Simulation summary

With optB88-vdW on rev-vdW-DF2 geometries, we obtain for an ordered monolayer of the thiol C11H22S (R-SH → RS* + ½ H2, R = undec-10-enyl) on pristine Ir(111) (surface density 4.49 molecules per nm², 2 in each cell) (remark: not checked against measurements; noisy by about 0.05 eV) a substrate work function before coating of 5.77 eV.
With optB88-vdW on rev-vdW-DF2 geometries, we obtain for an ordered monolayer of the phosphonic acid C7H9O3P (R-PO(OH)2 → RPO3H* + ½ H2, R = benzyl) on pristine Al(111) (surface density 4.15 molecules per nm², 2 in each cell) (remark: not checked against measurements; noisy by about 0.05 eV) a substrate work function before coating of 4.21 eV.
With optB88-vdW on rev-vdW-DF2 geometries, we obtain for an ordered monolayer of the sulfonic acid C6H6O3S (R-SO3H → RSO3* + ½ H2, R = phenyl) on pristine Mo(110) (surface density 4.09 molecules per nm², 2 in each cell) (remark: not checked against measurements; noisy by about 0.05 eV) a substrate work function before coating of 4.85 eV.